a two-atom system of uncharged B and Y in free space (for the lowest-energy unrestricted determinant found) was studied in scalar-relativistic LDA (remark: unlike r2SCAN's), where its number of spin-up minus spin-down electrons with the atoms 0.35 Å apart equals 0.00 and its number of spin-up minus spin-down electrons with the atoms 1.8 Å apart equals 0.00. Within r2SCAN-D4//ωB97X-D3(BJ), the gas-phase dissociative ionization e⁻ + MoCp(allyl) → MoCp⁺ + allyl + 2 e⁻ (remark: not checked against measurements; a ground state's spin is unsure) is found to have a 0 K thermochemical limit for the reaction of 9.36 eV.